{"formula": "AlZnGeN3", "sg": "I-42d", "xc": "DFT (r2SCAN)", "computed band gap [eV]": 2.8}
{"formula": "Co4Mn2SiAs", "sg": "P4/mmm", "xc": "DFT (r2SCAN)", "mean atomic volume [Å³/atom]": 11}
{"formula": "gold vanadium chloride AuVCl6", "sg": "P21/c", "xc": "r2SCAN+U+rVV10", "mass density [g/cm3]": 3.80, "signed distance to the hull of all other phases (positive above) [meV/atom]": 20}
{"formula": "orthorhombic TcSrO3", "xc": "DFT (r2SCAN)", "mass density [g/cm3]": 6.27, "signed distance to the hull of all other phases (positive above) [meV/atom]": -61, "atomization energy per atom [eV/atom]": 5.74}
{"formula": "SnFeSe2O6", "sg": "P21/c", "xc": "r2SCAN+U+rVV10", "mass density [g/cm3]": 5.43, "signed distance to the hull of all other phases (positive above) [meV/atom]": 89}
{"formula": "MnCl2", "sg": "Pnnm", "xc": "r2SCAN+rVV10", "total magnetic moment per atom [Bohr magnetons per atom]": 0.0}
{"formula": "aluminum phosphide Al9P", "sg": "Cmcm", "xc": "DFT (r2SCAN)", "computed band gap [eV]": 0.0}
{"formula": "CrS", "sg": "Fm-3m", "xc": "DFT (r2SCAN)", "shear modulus [GPa]": 54, "E-modulus [GPa]": 137}